amorphous Ga-Zn oxide (Ga:Zn = 5:1), O atom (bonded to 3 Ga at 1.84 to 1.94 Å), defect-free, quenched sample 2 | r2SCAN (remark: such values missed their lab check; a learned potential made the glass) | C_Q (e²qQ/h) of ¹⁷O: 4.38 MHz | quadrupole asymmetry parameter η: 0.78